Calculations on SnC3Si12 (space group P3m1) with vdW-DF2 (remark: doubtful: it includes the strain energy of another functional's geometry) yield an energy of mixing from SnSi3 and CSi3 in the P3m1 structure of 30.31 meV/atom.